r2SCAN meta-GGA run on ordered NiZn₀.₅Hg₀.₅Ga (Pmmm), superlattice with 1/1 periodicity finished: mean distance from Hg to its 10 nearest neighbours = 2.770 Å